Calculated properties

Compound; Space group; System; Theory; Result
MoRu6Al5; Immm, #71; (001) surface, 19.0 Å thick layer; LDA; density of states within about 0.2 eV of the Fermi energy 0.573 states/eV per atom
Ba3Sr3Ca; P63/m, #176; (0001) surface, 3.4 Å thick layer; r²SCAN; workfunction 2.48 eV